single Cu adatom at an Mg-substituted A-type step of Cu(111), with every second edge atom replaced by Mg
functional: PBEsol
remark: the same calculation in r2SCAN+rVV10 missed its lab check on barriers; the adatom is metastable, as it's lower once it enters or rearranges the surface; the added element's arrangement is assumed
Ed on the upper terrace (hop mechanism): 0.078 eV
diffusion barrier for hopping along the lower step edge: 0.405 eV
Ea for step descent by hopping (initial state at the upper step edge): 0.692 eV
Ehrlich-Schwoebel (ES) barrier, hopping mechanism, as descent saddle minus terrace saddle: 0.431 eV
Eex for descent of the step (from the upper edge): 0.297 eV
EES (exchange), descent saddle relative to terrace saddle: 0.036 eV

single Ir adatom at a B-type step on Ir(111) with Mg in every other edge site
functional: PBEsol
remark: the same calculation in r2SCAN+rVV10 missed its lab check on barriers; the adatom is metastable, as it's lower once it enters or rearranges the surface; the added element's arrangement is assumed
Ed on the upper terrace (hop mechanism): 0.450 eV
diffusion barrier for hopping along the lower step edge: 0.738 eV
Ea for step descent by hopping (initial state at the upper step edge): 1.335 eV
Ehrlich-Schwoebel (ES) barrier, hopping mechanism, as descent saddle minus terrace saddle: 0.504 eV
Eex for descent of the step (from the upper edge): 0.472 eV
EES (exchange), descent saddle relative to terrace saddle: -0.359 eV